HSE12s predicts that ScAgAlSn (space group Pmmm, orthorhombic) (remark: without LO-TO splitting) has an ω_max(Γ) of 263 cm^-1.

DFT (PBEsol) predicts that Ta3PdNi2 (space group P4/mmm, tetragonal) has a lowest Γ-point phonon frequency excluding acoustic modes (imaginary reported as negative) of 76.11 cm^-1.

BLYP gives NaCuS (space group P63/mmc, hexagonal) an electron effective mass m* of 0.15 m_e.

MACE-MPA-0 (machine-learned potential) gives VReFe4 (space group F-43m, cubic) ((001) plane strained biaxially by +2%) an E(ε) − E(0) of 10.23 meV/atom and a mean biaxial stress (tension positive) of 6.550 GPa.